optB88-vdW//rev-vdW-DF2 gives cleavage of iodine from surface-bound SiClI$_3$, with SiClI$_2$ and I both staying adsorbed, on C54-TiSi$_2$(111) terminated by silicon (remark: the same calculation in rev-vdW-DF2 missed its lab check) an intrinsic activation energy of the surface step, from the adsorbed reactant of 0.15 eV and a transition-state energy relative to the gas-phase reactant of -0.66 eV.

rev-vdW-DF2 predicts that C$_2$H$_4$ on the Al-terminated (100) surface of RuAl (remark: this method missed its lab check on binding energies) has an adsorption free energy in the harmonic approximation at 200 °C and 10 Pa of 0.25 eV, an adsorption free energy in the harmonic approximation at 300 °C and 10 Pa of 0.50 eV and an adsorption free energy in the harmonic approximation at 400 °C and 10 Pa of 0.74 eV.

r²SCAN+rVV10 gives a C DB with three Si nearest neighbours near the interface of SiO$_2$/4H-SiC, polar faces (0.8 Å into the 4H-SiC from interface 2, the C face, (000-1), of 4H-SiC against SiO2, total charge 0, reaction: C-F + H2O → C-OH + HF) (remark: one path at one site in one model; an end point may not be fully relaxed; the reactants have a lower arrangement; not checked against measurements) a forward energy barrier of 3.72 eV and an energy of the final state relative to the initial state of -0.08 eV.

harmonic transition-state theory on optB88-vdW//rev-vdW-DF2 predicts that the decomposition of surface-bound CH$_3$CHCHCH$_2$ to surface-bound CH$_2$CHCHCH$_2$ and hydrogen adatom on Ru(0001) (remark: the same calculation in rev-vdW-DF2 missed its lab check on barriers) has a log₁₀ of the forward rate constant k$_f$ (s⁻¹) at 200 °C of 9.4, a log₁₀ of the forward rate constant k$_f$ (s⁻¹) at 300 °C of 10.0, a log₁₀ of the forward rate constant k$_f$ (s⁻¹) at 400 °C of 10.4 and a log10(k$_{rev}$/s⁻¹) at 300 °C, per site at unit coverages of 6.8.